{"compound": "UNpB4", "space_group": "P6/mmm", "method": "r2SCAN", "theoretical density [g/cm³]": 12.73, "energy above the convex hull of competing phases [meV/atom]": 18, "cohesive energy [eV atom⁻¹]": 6.32, "electronic DOS g(EF) [per eV per atom]": 0.78}
{"compound": "CaMg2As2", "space_group": "#164", "method": "r2SCAN+rVV10", "theoretical density [g/cm³]": 3.43, "energy above the convex hull of competing phases [meV/atom]": -112, "cohesive energy [eV atom⁻¹]": 3.53, "measured": "density = 3.4 g/cm³ (Al2CaSi2 type, X-ray density)"}
{"compound": "Cs4MgP2", "space_group": "#166", "method": "r2SCAN+rVV10", "theoretical density [g/cm³]": 3.26, "energy above the convex hull of competing phases [meV/atom]": 82, "cohesive energy [eV atom⁻¹]": 2.18}
{"compound": "Sc2ZrAs2Se2", "space_group": "#14", "method": "r2SCAN+rVV10", "theoretical density [g/cm³]": 5.11, "energy above the convex hull of competing phases [meV/atom]": 58, "cohesive energy [eV atom⁻¹]": 5.30, "electronic DOS g(EF) [per eV per atom]": 0.10}
{"compound": "CuCrF6", "space_group": "#148", "method": "r2SCAN", "theoretical density [g/cm³]": 4.30, "energy above the convex hull of competing phases [meV/atom]": -38, "cohesive energy [eV atom⁻¹]": 4.00}
{"compound": "PbFeU6O16", "space_group": "#71", "method": "r2SCAN+U+rVV10", "theoretical density [g/cm³]": 10.37, "energy above the convex hull of competing phases [meV/atom]": 4, "electronic DOS g(EF) [per eV per atom]": 0.31}
{"compound": "NaMgSb", "space_group": "#129", "method": "PBE", "theoretical density [g/cm³]": 3.35, "energy above the convex hull of competing phases [meV/atom]": -112, "cohesive energy [eV atom⁻¹]": 2.28}
{"compound": "Na2BaCoV2O8", "space_group": "#147", "method": "r2SCAN+U", "theoretical density [g/cm³]": 4.21, "energy above the convex hull of competing phases [meV/atom]": -36}
{"compound": "RbKCoO3", "space_group": "#40", "method": "r2SCAN+U", "theoretical density [g/cm³]": 3.39, "energy above the convex hull of competing phases [meV/atom]": 0}
{"compound": "Li2CaPb", "space_group": "Fm-3m", "method": "r2SCAN+rVV10", "theoretical density [g/cm³]": 5.14, "energy above the convex hull of competing phases [meV/atom]": -43, "cohesive energy [eV atom⁻¹]": 2.66, "electronic DOS g(EF) [per eV per atom]": 0.02}
{"compound": "CsNbO3", "space_group": "#12", "method": "r2SCAN", "theoretical density [g/cm³]": 5.11, "energy above the convex hull of competing phases [meV/atom]": 29, "cohesive energy [eV atom⁻¹]": 5.83}
{"compound": "RbInSn", "space_group": "#129", "method": "r2SCAN", "theoretical density [g/cm³]": 4.89, "energy above the convex hull of competing phases [meV/atom]": 14, "cohesive energy [eV atom⁻¹]": 2.45, "electronic DOS g(EF) [per eV per atom]": 0.24}